With HSE06, we obtain for tetragonal perovskite TaSrO2N a formation energy of -2.44 eV/atom. Calculations on Sn3Sr5 (space group I4/mcm) with r2SCAN yield a majority-minus-minority spin polarisation of the current of 0.0 %, a minimum plasma energy ħω_p over all directions of 0.51 eV, a highest Drude plasma frequency along any direction of 0.58 eV, a resistivity × mean free path (ρλ) of 379.5 10⁻¹⁶ Ω m², a resistivity × electron MFP, best axis of 328.6 10⁻¹⁶ Ω m² and a ρλ along the worst axis of 549.9 10⁻¹⁶ Ω m². Calculations on IrScGe (space group Pnma) with PBEsol yield a square-wire resistivity ρ (w = 8 nm, T = 300 K) of 100.2 μΩ·cm. With r2SCAN, we obtain for TiNaON (space group Pbcm) (remark: or more) an electron effective mass in the heaviest direction of 50 m₀ and a highest hole effective mass in any crystal direction of 50 m₀. Calculations on In2Se2S (space group Cc) with HSE06 yield a calculated band gap of 1.94 eV. With HSE06, we obtain for Nb2SnO6 (space group R3m) a calculated minimum direct band gap of 3.03 eV. Calculations on Rb2SBr6 (space group Fm-3m) (gap: HSE06, wavelength: 589, thickness: 500) with r2SCAN+rVV10 yield a calculated Kane energy at the minimum direct band gap of 2.06 eV. With DD-r2SCANH, we obtain for Li5Al3Si2P2 (space group P-4m2) a calculated band gap of 1.14 eV.